Computed values

- c-In2O3, substitutional magnesium on the indium site (MgIn), charge +1, spin 1, on the In site with 6 O at a mean 2.19 Å, about C1 symmetry, nucleus: Mg with 6 O at 2.06 to 2.20 Å, part of the defect, 2.2 Å from the atom with the most spin: PBEsol on HSE06 geometries (remark: a lower, rearranged state exists; the isotropic part lacks core polarization) isotropic ²⁵Mg hyperfine coupling a 2.38 MHz, axial ²⁵Mg hyperfine coupling b (A∥ = a + 2b) 0.05 MHz
- Si(111) with every top Si atom bearing a single H, etch step (*Si)SiH2(OH) + HF(g) → *SiH + SiH2F(OH)(g) (HF breaking the last Si-Si back bond), A = 1.15 nm² per surface cell: r²SCAN+rVV10 (remark: this method missed its lab check on barriers) activation barrier (from the adsorbed state) 1.49 eV, transition-state energy (relative to the separated reactants) 1.06 eV, reverse barrier (from the adsorbed products) 2.54 eV
- rhombohedral Al5Mo intermetallic [R-3c], vacancy-mediated Al self-diffusion jump, migration between crystallographically equivalent Al sites (12c), jump length 2.83 Å, jump vector [-0.33, -0.67, 0] in units of the cell vectors: RPBE (remark: not checked against measurements) energy barrier 0.39 eV
- hexagonal Ru [P6_3/mmc], B atoms randomly occupying interstitial sites, c = 6.2/100 per lattice site: PBEsol shortest distance from B to the nearest B 2.05 Å, shortest distance from B to the nearest Ru 1.99 Å, shortest distance from Ru to the nearest Ru 2.49 Å
- an isolated pair of neutral Ca and Pb atoms, lowest electronic state found, spin-unrestricted: scalar-relativistic r²SCAN net number of unpaired spins (1.3 Å apart) 0.00, net number of unpaired spins (1.4 Å apart) 0.00, net number of unpaired spins (1.5 Å apart) 0.00, net number of unpaired spins (1.6 Å apart) 0.00, net number of unpaired spins (1.8 Å apart) 0.00, net number of unpaired spins (2 Å apart) 2
- ZrF(NH2)⁺ + F + 2e⁻ channel in electron ionization of gaseous ZrF2(NH2): B2GP-PLYP-D3(BJ)//ωB97X-D3(BJ) (remark: not checked against measurements) thermochemical threshold energy at 0 K 13.51 eV
- non-crystalline In–Ga–Zn oxide with [In]:[Ga]:[Zn] = 1:1:2, Zn atom (bonded to 3 O; 3.35 Å from the defect) at an O vacancy (charge +2; the missing O was bonded to 1 In, 1 Ga and 2 Zn; nearest metals Zn at 2.4 Å, Zn at 2.4 Å, Ga at 2.6 Å, Zn at 3.3 Å and Ga at 3.4 Å): r2SCAN (remark: not checked against measurements; a learned potential made the glass; includes a lasting rearrangement of the glass; without the cell's charged background, about 0.2 eV higher per unit of positive charge; with the core hole its sign may differ) initial-state Zn 1s binding-energy shift (relative to its element's mean in the defect-free film) 0.39 eV, initial-state Zn 1s binding-energy shift (relative to the same atom without the defect) -0.47 eV
- clean NiAl(110) slab, F atom (bonded to Al of the surface) of reacted hexafluorobutadiene (split into 2 × F (on Al) and C4F4 (on Al and Ni)), adsorbed at an areal density of 1.08/nm²: RPBE ΔSCF on r²SCAN+rVV10 geometries (remark: not checked against measurements; other products may be lower) core-level F 1s binding-energy shift (relative to F bonded to C in gaseous C4F6, 1.31 Å from its heavy neighbour, after adding the adsorbate-free surface's work function) -6.63 eV
- amorphous In-Ga-Zn oxide (In:Ga:Zn = 2:1:1), O atom (bonded to 4 In; 2.87 Å from the defect) at an O vacancy (charge 0; the missing O was bonded to 3 In and 1 Ga; nearest metals In at 1.8 Å, Ga at 1.9 Å, In at 2.6 Å, In at 3.4 Å and In at 3.6 Å): r2SCAN (remark: such values missed their lab check; a learned potential made the glass) quadrupole coupling C_Q of ¹⁷O 2.65 MHz, field-gradient asymmetry η 0.61
- gaseous MoH(CO)⁻, quintet, anion of: carbonylhydridomolybdenum: r²SCAN-D4//ωB97X-D3(BJ) (remark: a ground state's spin is unsure) electronic energy of the triplet relative to the quintet 0.11 eV
- O-vacancy complex with 2 N in place of 2 neighboring O, near the interface between amorphous HfO2 and the amorphous In2O3 beneath it, depth in a-In2O3 = 2.4 Å, relative to interface 1: HSE06 (remark: one site in one model; the glass itself may hold the carrier; a nearby site is lower; a lower state of another sort isn't counted; this method missed its lab check) transition level above valence band of amorphous In2O3 (+4/+3) 0.86 eV, transition level above valence band of amorphous In2O3 (+3/+2) 1.53 eV
- CuAu-ordered GaAlAs2, substitutional zirconium on the gallium site (ZrGa), chemically ordered alloy: DD-RSH-CAM (remark: less sure for a partly filled d or f shell; this method missed its lab check) transition level above valence band (+1/0) 1.27 eV, transition level below conduction band (+1/0) 0.76 eV
- a-InGaZnO4 cooled at a rate of 270 × 10¹² K/s, Ga atom (bonded to 4 O; 3.82 Å from the defect) at an O vacancy holding one H (charge +1; as H on metal; the missing O was bonded to 1 In and 3 Zn; nearest metals Zn at 1.9 Å, Zn at 1.9 Å, Zn at 2.3 Å, In at 2.4 Å and Ga at 3.6 Å): r2SCAN (remark: such values missed their lab check; a learned potential made the glass) quadrupole coupling C_Q of ⁷¹Ga 13.4 MHz, field-gradient asymmetry η 0.41
- H⁻ formation from gaseous HCOOH by electron-induced ion-pair dissociation, leaving HOCO⁺, parent molecule: formic acid: B2GP-PLYP-D3(BJ)//ωB97X-D3(BJ) (remark: not checked against measurements) thermochemical threshold energy at 0 K 11.63 eV
- Ge-centred dangling bond with O₂Ge back-bonds near the interface of GeO2 on Ge(001), model #2, 1.1 Å into the amorphous GeO2 from interface 1, total charge 0, reaction: Ge• + H2O → Ge-OH + H: RPBE (remark: one path at one site in one model; the released atom ends up bonded, not free; an end point may not be fully relaxed; more than one step, with one saddle converged; the path dips below its start; not checked against measurements) forward barrier 1.65 eV
- polar Pca2₁ HfO2 containing Ba on 3.12% of cation sites together with compensating O-site vacancies on 1.56% of O sites, (001) film, +1% biaxial strain, Hf31BaO63 SQS cell, single domain, axis 1 = long axis, axis 3 ∥ P (fluorite reference): r²SCAN+rVV10 (remark: not checked against measurements) piezoelectric constant e33 -1.70 C/m², piezoelectric constant e31 -2.17 C/m², piezoelectric constant e32 -1.74 C/m², piezoelectric constant e15 -0.41 C/m², piezoelectric constant e24 0.46 C/m²